Compound & Symmetry & Theory & Result \\
\hline
triclinic C$_{18}$H$_{32}$Cl$_2$N$_2$O$_4$ & #2 & r2SCAN+rVV10 & elastic constant C$_{45}$ -1.1 GPa; elastic constant C$_{46}$ 2.5 GPa; elastic constant C$_{56}$ -0.2 GPa \\
rhombohedral Na$_3$InU$_3$Se$_8$ & #166 & r2SCAN+rVV10 & magnetic polarization J 0.22 T; P(E$_F$) 82 % \\
Th5Pb4 & P63/mcm & r2SCAN & imaginary part of the interband dielectric function at 3 eV 15; imaginary part of the interband dielectric function at 5 eV 11 \\
cubic KYRuH$_6$ & #216 & r2SCAN & m$_e$* 0.80 m0 \\
triclinic CuCoP$_2$O$_7$ & #1 & r2SCAN+U shifted to the HSE06 gap & absorption threshold for vertical transitions at α = 1 μm⁻¹ 3.17 eV; calculated absorption threshold measured from the band-gap energy 0.03 eV; absorption threshold for vertical transitions at α = 10 μm⁻¹ 3.71 eV; 589 nm absorption coefficient due to k-conserving transitions 0.00 per μm; ideal PCE at 0.5 μm absorber thickness (direct transitions only) 3.0 % \\
orthorhombic TlNbOCl$_4$ & #61 & r2SCAN+rVV10 & electron effective mass along b 1.5 m0; electron m* (∥ c) 3.9 m0; electron effective mass along a 24 m0 \\
tetragonal Ir$_4$Si$_5$ & #116 & r2SCAN & E$_{hull}$ 35 meV atom⁻¹; cohesive energy E$_c$ 6.44 eV per atom; theoretical density 11.29 g/cm³; SOC-corrected formation energy -0.658 eV per atom \\
orthorhombic Ti$_{12}$AlSn$_3$ & #47 & r2SCAN & avg. Bader charge (Ti) 0.57 e; avg. Bader charge (Al) -1.43 e; avg. Bader charge (Sn) -1.82 e \\